Calculated properties

The (100) surface of SnGe4O9 (space group C2) was studied in r2SCAN+rVV10, where its χ (semilocal DFT) equals 3.82 eV and its ionisation potential from a semi-local functional equals 7.64 eV. Within DFT (r2SCAN), Y8Sc24N32Cl (space group C2, monoclinic) (non-spin-polarized) is found to have a formation energy of -1.96 eV per atom.